Task: estimate the HSE06 result for monoclinic PtSeS [P2_1/m].
Answer: calculated smallest valence-to-conduction band separation at the same k-point 1.18 eV, calculated E_g^SOC 0.73 eV and calculated spin-orbit-corrected direct band-gap energy 1.21 eV